Hf3SiSe8 (C2/m); PET-MAD-S 1.6 (machine-learned potential); polycrystalline shear modulus in the Voigt-Reuss-Hill approximation: 39.17 GPa; modulus of elasticity (Hill average): 97.38 GPa
NiIrW2 (No. 47); PBE; bulk modulus B_0: 298 GPa